DFT results

PBEsol ΔSCF on r²SCAN+rVV10 geometries run on NiSi(010) (clean surface, Pnma indexing, b = shortest axis), surface Ni atom (bonded to 6 Si; 1.4 Å below the surface's top heavy atom; one of 4 alike) (remark: its lab check passed, but had no case like this; the thin slab distorts; the surface is metastable, as it has a lower form; its calibration, in a metal, may not carry over) finished: Ni 2p3/2 core-level binding energy (CLBE, Fermi-level reference, aligned to one measured peak) = 853.43 eV
r²SCAN ΔSCF on r²SCAN+rVV10 geometries run on bare NiAl(110), surface Ni atom (bonded to 6 Al and 4 Ni, and to Ta of the adsorbate; 0.1 Å below the adsorbate-free surface's top heavy atom) beside intact adsorbed TaF5, coverage 1.08 per nm² (remark: its lab check passed, but had no case like this) finished: Ni 2p3/2 core-level binding energy (CLBE, Fermi-level reference, aligned to one measured peak) = 853.39 eV, Ni 2p3/2 core-level shift with respect to the substrate line = 0.51 eV, initial-state contribution to the substrate-referenced nickel 2p3/2 binding-energy shift = 0.48 eV, final-state relaxation term in BE(Ni 2p3/2) − BE(substrate Ni 2p3/2) = 0.03 eV